| compound | case | method | remark | ⁶⁷Zn NQCC (C_Q) [MHz] | quadrupolar asymmetry |
|---|---|---|---|---|---|
| non-crystalline InGaZnO4 | Zn atom (neighbours O at 1.88, 1.88 and 1.89 Å; nearest metal Zn at 3.07 Å; 2.21 Å from the defect) at an O vacancy (charge +2; the missing O was bonded to 2 In and 2 Zn; nearest metals Zn at 2.2 Å, In at 2.3 Å, In at 2.4 Å, Zn at 2.5 Å and Zn at 3.4 Å) | HSE06 on r2SCAN geometries | such values missed their lab check; a learned potential made the glass | 59.0 | 0.22 |